First-principles data

At the transition-state theory on r²SCAN+rVV10 level, the reaction O-SiHMe2* + H2O → O-SiMe2(OH)* + H2 (co-reactant's ligand exchange; following O-H* + SiH2Me2 → O-SiHMe2* + H2; the grafted Si is bonded to one O of the surface) on α-cristobalite SiO2(101) with 4.9 single silanols per nm² (1.63 nm² cell) (remark: this method missed its lab check on barriers) shows a log10 of the reaction rate per free site (s⁻¹) from the gas phase at 1 Torr and 100 °C of -9.0, a log10 of the reaction rate per free site (s⁻¹) from the gas phase at 1 Torr and 200 °C of -7.1, a log10 of the reaction rate per free site (s⁻¹) from the gas phase at 1 Torr and 300 °C of -5.9, a log10 of the reaction rate per free site (s⁻¹) from the gas phase at 1 Torr and 400 °C of -5.1, a log10(k/s⁻¹) from the adsorbed state at 100 °C of -7.6 and a log10(k/s⁻¹) from the adsorbed state at 200 °C of -3.9. According to r²SCAN on r²SCAN+rVV10 geometries, a C atom (bonded to H, C and 2 Co) of intact adsorbed dicobalt hexacarbonyl tert-butylacetylene on fluorinated (1̄11) surface of monoclinic HfO₂ with 18.3 F atoms per nm² (surface coverage 0.76 nm⁻²) (remark: the surface is metastable, as it has a lower form; a bond of the surface opens; less sure, as electrons probably drifted into a level that the hole pulls down) has a Bader atomic charge q(C) in the core-hole final state, hole charge counted of -1.22 e and a core-hole-induced increase in the adsorbate's Bader electron count (overestimates CT) of 0.05.